First-principles data

Compound; Symmetry; System; Method; Remark; Result
LuYIr6BC3; P-6m2; -; revPBE; -; N(E) within ~0.4 eV of EF 0.399 states/eV per atom
CdZn4SSe4; Imm2; (100) surface, 8.2 Å film; GGA-PBE; -; surface energy σ 0.3 J m-2
ordered Hf₀.₂₅Ti₀.₇₅O₂; C222; nitrogen incorporated on the oxygen sublattice (site 1 of 3), 1 out of 24; GGA-PBEsol; -; "total spin magnetic moment of the cell 1 μB; maximum spin magnetic moment on a single atom 0.474 μB"
NaCl-type tin monoarsenide(001) surface; -; 14.3-Å-thick slab; GGA-PBE; doubtful: it includes the strain energy of another functional's geometry; surface energy σ 0.4 J m-2